DFT results

ZrTa2SiC4 (space group P3m1) by DFT-HSE06 → mean density of states in a window of roughly ±0.4 eV centred on E$_F$ 0.367 states/eV per atom
Ti$_4$Co$_7$Ge$_6$ (space group Im$\bar{3}$m, No. 229), O$_{i}^{0}$, calculated in a cell of 34 atoms by DFT-PBEsol (remark: doubtful: the average over energy may be far from the value at the Fermi level itself, and can even change the other way) → mean density of states in a window of roughly ±0.4 eV centred on E$_F$ 0.741 states/eV per atom
In$_6$AsSb$_5$ (space group P4mm, No. 99), Sn$_{In}$ (next to 2 In and 8 Sb), 1 out of 12 by DFT-HSE06 (remark: doubtful) → mean density of states in a window of roughly ±0.4 eV centred on E$_F$ 0.401 states/eV per atom
MoSi$_7$C$_8$ (space group P3m1, No. 156) by DFT-HSE06 → mean density of states in a window of roughly ±0.4 eV centred on E$_F$ 0.076 states/eV per atom
Ni$_6$Sn$_4$InBi (space group Amm2, No. 38) by TM → mean density of states in a window of roughly ±0.4 eV centred on E$_F$ 0.519 states/eV per atom
UAu2Al (space group Pnma), La substituting for U, 1 in 8 by DFT-PBEsol (remark: not the ground state) → mean density of states in a window of roughly ±0.4 eV centred on E$_F$ 1.673 states/eV per atom, spin polarization near the Fermi level 69.49 %, total spin moment m$_s$ of the cell 16.12 μB, max. atomic spin moment m$_s$ 2.064 μB
A15 Nb3Ge (space group Pm-3n), Fe substituting for Nb, 1 in 24 by DFT-r2SCAN → mean density of states in a window of roughly ±0.4 eV centred on E$_F$ 0.948 states/eV per atom
Sr$_2$Pt$_4$Ga$_3$Sn (space group P$\bar{4}$m2, No. 115), Ge$_{Sn}$, 1 out of 4 by DFT (LDA) → mean density of states in a window of roughly ±0.4 eV centred on E$_F$ 0.487 states/eV per atom
CrFeNi$_{14}$ (space group P4/mmm, No. 123), Pd$_{Ni}$ (site 1 of 5), 1 out of 28 by r2SCAN+rVV10 → mean density of states in a window of roughly ±0.4 eV centred on E$_F$ 1.074 states/eV per atom, spin polarization near the Fermi level -43.08 %, total spin moment m$_s$ of the cell 30.67 μB, max. atomic spin moment m$_s$ 3.190 μB
WPt$_2$ (space group Immm, No. 71) by DFT-HSE06 → mean density of states in a window of roughly ±0.4 eV centred on E$_F$ 0.408 states/eV per atom
V3WMn4 (space group Pmmm), neutral Mn-on-V antisite (14-fold site), 32-atom cell by DFT-PBEsol → mean density of states in a window of roughly ±0.4 eV centred on E$_F$ 0.693 states/eV per atom, spin polarization near the Fermi level 12.30 %, total spin moment m$_s$ of the cell 3.505 μB, max. atomic spin moment m$_s$ 2.582 μB
Hf4Zr4CN7 (space group Cm) by HISS → mean density of states in a window of roughly ±0.4 eV centred on E$_F$ 0.243 states/eV per atom
La$_2$AsSe (space group P4/mmm, No. 123), Te$_{Se}$, 1 out of 8 by DFT-PBEsol → mean density of states in a window of roughly ±0.4 eV centred on E$_F$ 0.390 states/eV per atom
Pd$_2$CuSn (space group P4/mmm, No. 123), As$_{Sn}$, 1 out of 8 by r2SCAN+SOC → mean density of states in a window of roughly ±0.4 eV centred on E$_F$ 0.478 states/eV per atom
ordered BaIn$_{3.5}$Al$_{0.5}$ (space group C222, No. 21), Hg$_{In}$ (site 1 of 5), 1 out of 21 by DFT-r2SCAN → mean density of states in a window of roughly ±0.4 eV centred on E$_F$ 0.278 states/eV per atom
MnIn$_2$S$_2$Se$_2$ (space group Cm, No. 8) by DFT-PBEsol → mean density of states in a window of roughly ±0.4 eV centred on E$_F$ 0.171 states/eV per atom, max. atomic spin moment m$_s$ 3.831 μB
Ta3W13 (space group Amm2) by DFT-PBEsol → mean density of states in a window of roughly ±0.4 eV centred on E$_F$ 0.408 states/eV per atom
ZrNbRuC (space group P-6m2), W substituting for Nb, 1 in 8 by optB88-vdW → mean density of states in a window of roughly ±0.4 eV centred on E$_F$ 0.638 states/eV per atom
HfZrCN (space group P3m1, No. 156), P$_{C}$ (site 1 of 3), P doping level: 16.7% by DFT-PBEsol → mean density of states in a window of roughly ±0.4 eV centred on E$_F$ 0.256 states/eV per atom
NbWGe$_2$Si$_2$ (space group P4mm, No. 99) by r2SCAN+D3(BJ) → mean density of states in a window of roughly ±0.4 eV centred on E$_F$ 0.244 states/eV per atom
V$_5$RuSi$_2$ (space group P$\bar{4}$m2, No. 115), Va$_{Ru}^{0}$, calculated in a cell of 32 atoms by DFT (LDA) → mean density of states in a window of roughly ±0.4 eV centred on E$_F$ 0.799 states/eV per atom
Pt2BiSb (space group P-6m2), neutral Pt vacancy, 32-atom cell by DFT-r2SCAN → mean density of states in a window of roughly ±0.4 eV centred on E$_F$ 0.481 states/eV per atom
Ce3CoAlS7 (space group P63) by DFT-PBEsol → mean density of states in a window of roughly ±0.4 eV centred on E$_F$ 1.993 states/eV per atom, spin polarization near the Fermi level 67.78 %, max. atomic spin moment m$_s$ 1.433 μB
Ag$_3$Cu$_2$ (space group P4mm, No. 99), Pd$_{Cu}$ (site 4 of 4), 1 out of 16 by r2SCAN+SOC → mean density of states in a window of roughly ±0.4 eV centred on E$_F$ 0.271 states/eV per atom
B2 VRu (space group Pm-3m), Li substituting for V, 1 in 16 by r2SCAN+rVV10 → mean density of states in a window of roughly ±0.4 eV centred on E$_F$ 1.205 states/eV per atom
Pt2NiGa (space group P4/mmm), neutral Pt-on-Ga antisite, 32-atom cell by r2SCAN+rVV10 → mean density of states in a window of roughly ±0.4 eV centred on E$_F$ 0.639 states/eV per atom, spin polarization near the Fermi level -45.64 %, total spin moment m$_s$ of the cell 8.271 μB, max. atomic spin moment m$_s$ 0.760 μB
ScAg$_2$Sb (space group P4/mmm, No. 123), Ta$_{Sc}$, 1 out of 8 by AM05 → mean density of states in a window of roughly ±0.4 eV centred on E$_F$ 0.355 states/eV per atom
Sc$_3$Ir$_2$Ga$_3$ (space group P31m, No. 157), Lu$_{Sc}$, 1 out of 9 by r2SCAN+SOC → mean density of states in a window of roughly ±0.4 eV centred on E$_F$ 0.581 states/eV per atom
HfTa2Ge2 (space group P4/mbm) by DFT-HSE06 → mean density of states in a window of roughly ±0.4 eV centred on E$_F$ 0.235 states/eV per atom
Au5Cu3Sn8 (space group P3m1), Al substituting for Sn (site 6 of 8), 1 in 24 by rev-vdW-DF2 → mean density of states in a window of roughly ±0.4 eV centred on E$_F$ 0.343 states/eV per atom
Sc$_4$SnS$_3$ (space group Cmmm, No. 65) by r2SCAN+SOC → mean density of states in a window of roughly ±0.4 eV centred on E$_F$ 0.440 states/eV per atom
Mg3Au2Zn4 (space group C2/m), Li substituting for Zn (next to 2 Au, 6 Mg and 2 Zn), 1 in 16 by vdW-DF3-opt1 → mean density of states in a window of roughly ±0.4 eV centred on E$_F$ 0.307 states/eV per atom